Simulation summary

Formula, Symmetry, System, Functional, Remark, Result
MgYRh, P31m, -, r2SCAN, -, unit cell dimension a 7.289 Å; cell length c 4.024 Å
Sc5Bi, Cmmm, "(010) surface, 7.0 Å film", r2SCAN, -, electron work function 3.66 eV
Co3RhAs4P4, P1, -, r²SCAN0, doubtful: it includes the strain energy of another functional's geometry, RhAsP–CoAsP mixing energy (P21/c endmembers as reference) 16.52 meV per atom
TiHf2S4Se2, "P-3m1, no. 164", "bromine at the selenium position (Br_Se), 1 out of 8", mBEEF, doubtful: it includes the strain energy of another functional's geometry, substitution energy E_sub -0.02 eV
AcPtI, -, "neutral Pt vacancy in a sheet, 24-atom cell, from the pure elements", r2SCAN, -, energy of formation 1.85 eV
Ga2In2N3As, "Cm, no. 8", "(010) facet, t_film = 5.1 Å", HSE06, -, theoretical E_gap 1.26 eV
Zn2Fe, "Cmcm, no. 63", -, SevenNet-l3i5 (machine-learned potential), -, G_VRH 28.69 GPa; Young's modulus (Voigt–Reuss–Hill average) 78.56 GPa; Poisson's ratio (Hill) 0.369; polycrystalline longitudinal sound velocity 4.285 km s⁻¹; polycrystalline transverse sound velocity 1.951 km s⁻¹; θD from the mean sound velocity 273.6 K
Ir5Sc4Y, "P4/mmm, no. 123", -, PBEsol, -, G_VRH 82.66 GPa; Young's modulus (Voigt–Reuss–Hill average) 214.0 GPa; single-crystal elastic constant C11 300.7 GPa; single-crystal elastic constant C12 84.30 GPa; single-crystal elastic constant C13 127.3 GPa; single-crystal elastic constant C33 284.7 GPa
Sn3PtNb12, "Pmmm, no. 47", "neutral niobium vacancy (V_Nb) (site 5 of 5), supercell of 32 atoms", r2SCAN, -, density of states N(E) averaged over approximately EF ± 0.4 eV 0.932 states/eV per atom
HfNi2Cu, I4/mmm, "Sc substituting for Hf, 1 in 8", r²SCAN+rVV10, -, substitution energy E_sub 0.21 eV
hexagonal lanthanum tribromide, -, "neutral oxygen interstitial (O_i), 24-site supercell, μ_Br at the Br-rich limit", SevenNet-l3i5 (machine-learned potential), -, energy of formation -0.07 eV
Y6C2PS3, "C2/m, no. 12", "silicon at the carbon position (Si_C), 1 out of 6", r2SCAN, -, density of states N(E) averaged over approximately EF ± 0.4 eV 0.166 states/eV per atom